BaCoTaO$_{5}$ (space group C2/c)
functional: vdW-DF-C09
N(E) within ~0.4 eV of E$_{F}$: 0.344 states/eV per atom
degree of spin polarisation around E$_{F}$: -94.92 %
largest local magnetic moment (spin contribution): 2.811 μB

Ti5Si3 (space group I4/mcm), Ge substituting for Si (10-fold site), 1 in 12
functional: r2SCAN+rVV10
N(E) within ~0.4 eV of E$_{F}$: 0.977 states/eV per atom

HfZr$_{2}$Cu (space group P4/mmm)
functional: SG4
N(E) within ~0.4 eV of E$_{F}$: 0.921 states/eV per atom

Mo$_{2}$GaC MAX phase (space group P6$_{3}$/mmc), arsenic at the gallium position (AsGa), sublattice concentration 1/8
functional: DFT (PBEsol)
N(E) within ~0.4 eV of E$_{F}$: 0.554 states/eV per atom